Calculated properties

We ran r2SCAN on HSE06 geometries on the yttrium–tantalum complex (Y$_{Hf}$–Ta$_{Hf}$) in baddeleyite-type HfO$_2$ (charge -1, spin 1/2, about C1 symmetry, nucleus: Hf with 7 O at 2.04 to 2.24 Å, 3.41 Å from the atom with the most spin) (remark: hardly checked against measurements for such a metal; the isotropic part lacks core polarization) and found that its ¹⁷⁷Hf isotropic hyperfine parameter a$_{iso}$ is 20.5 MHz and its axial part (A∥ − A$_{iso}$)/2 of the ¹⁷⁷Hf hyperfine tensor is -0.31 MHz.